Calculated properties

## cubic NaLi₂Sb (Fm3̄m)
an optimally tuned hybrid (PBE-based, with a spin-orbit correction) results
calculated smallest vertical gap minus fundamental gap at the optimally tuned hybrid level: 1.33 eV

## monoclinic Y₂O₃
an optimally tuned hybrid (PBE-based, with a spin-orbit correction) results
calculated smallest vertical gap minus fundamental gap at the optimally tuned hybrid level: 0.22 eV

## o'-P₂O₅
an optimally tuned hybrid (PBE-based) results
calculated smallest vertical gap minus fundamental gap at the optimally tuned hybrid level: 0.00 eV
optimally tuned short-range exact-exchange fraction: 38.3 %
spread of the WF selected for tuning: 0.93 Å²

## orthorhombic CdAlAsSe (Pca2₁)
an optimally tuned hybrid (PBE-based, with a spin-orbit correction) results
calculated smallest vertical gap minus fundamental gap at the optimally tuned hybrid level: 0.00 eV

## orthorhombic TlSnPS₄ (Pna2₁)
an optimally tuned hybrid (PBE-based, with a spin-orbit correction) results
calculated smallest vertical gap minus fundamental gap at the optimally tuned hybrid level: 0.00 eV

## orthorhombic Cu₂MgGeSe₄ (Pmn2₁)
an optimally tuned hybrid (PBE-based, with a spin-orbit correction) results
calculated smallest vertical gap minus fundamental gap at the optimally tuned hybrid level: 0.00 eV

## orthorhombic BaCdSiSe₄ (Ama2)
an optimally tuned hybrid (PBE-based, with a spin-orbit correction) results
calculated smallest vertical gap minus fundamental gap at the optimally tuned hybrid level: 0.00 eV

## rhombohedral PbY₄Ti₃O₁₄ (R3̄m)
an optimally tuned hybrid (PBE-based, with a spin-orbit correction) results
calculated smallest vertical gap minus fundamental gap at the optimally tuned hybrid level: 0.06 eV

## rhombohedral MgHgO₂ (R3̄m)
an optimally tuned hybrid (PBE-based, with a spin-orbit correction) results
calculated smallest vertical gap minus fundamental gap at the optimally tuned hybrid level: 0.53 eV

## LiVN2 (Pna21)
an optimally tuned hybrid (PBE-based) results
calculated smallest vertical gap minus fundamental gap at the optimally tuned hybrid level: 0.40 eV
optimally tuned short-range exact-exchange fraction: 10.1 %
spread of the WF selected for tuning: 1.88 Å²

## paraelectric LaGeBO₅
an optimally tuned hybrid (PBE-based, with a spin-orbit correction) results
calculated smallest vertical gap minus fundamental gap at the optimally tuned hybrid level: 0.00 eV

## monoclinic Bi₂Zr₄O₁₁ (C2/c)
an optimally tuned hybrid (PBE-based, with a spin-orbit correction) results
calculated smallest vertical gap minus fundamental gap at the optimally tuned hybrid level: 0.20 eV